Calculations on NiPdCuSn (F-43m) with r²SCAN yield an interband ε2 (0.5 eV) of 8.3, an interband ε2 (0.75 eV) of 3.0, an interband ε2 (1 eV) of 3.2, an interband ε2 (1.25 eV) of 8.1, an interband ε2 (1.5 eV) of 10 and an interband ε2 (2 eV) of 10.

With r²SCAN, we obtain for Nb6VRh (Pm-3) an interband ε2 (3 eV) of 17 and an interband ε2 (5 eV) of 13.

With r²SCAN, we obtain for SrCo₃Si₂ (P6/mmm, #191) an interband ε2 (0.5 eV) of 30, an interband ε2 (0.75 eV) of 42, an interband ε2 (1 eV) of 30, an interband ε2 (1.25 eV) of 21, an interband ε2 (1.5 eV) of 16 and an interband ε2 (2 eV) of 13.

With r²SCAN, we obtain for Pd₅PbP (P4/mmm, #123) an interband ε2 (0.5 eV) of 23, an interband ε2 (0.75 eV) of 28, an interband ε2 (1 eV) of 29, an interband ε2 (1.25 eV) of 35, an interband ε2 (1.5 eV) of 30 and an interband ε2 (2 eV) of 26.